| formula | case | functional | remark | thermodynamically stable charge state with E_F at the valence band maximum of amorphous InGaZnO4 [e] | defect charge state with the Fermi level at the conduction band edge of amorphous InGaZnO4 [e] |
|---|---|---|---|---|---|
| interstitial F near the a-Al2O3/a-InGaZnO4 interface | 6.3 Å into the amorphous InGaZnO4 from interface 2, bonded to 2 In at charge +1, bonded to 2 In + 1 Zn at charge -1 | DFT-HSE06 | one site in one model; shallow levels aren't counted; includes a wider rearrangement of the stack; the defect moves or rebonds away from this site; its depth differs with its charge | 1 | -1 |
| V_O–S complex near the a-SiO2/a-InGaZnO4 interface | 6.4 Å into the amorphous InGaZnO4 from interface 1 | TASK | one site in one model; shallow levels aren't counted; the passivant doesn't stay bonded at the defect; includes a wider rearrangement of the stack; a more oxidized form may be more stable | 6 | 0.00 |
| O vacancy with 2 La occupying the place of 2 neighboring Hf in the interfacial region of amorphous HfO2 on amorphous InGaZnO4 | 5.7 Å into the amorphous HfO2 from interface 1 | DFT-HSE06 | one site in one model; shallow levels aren't counted | 2 | 0.00 |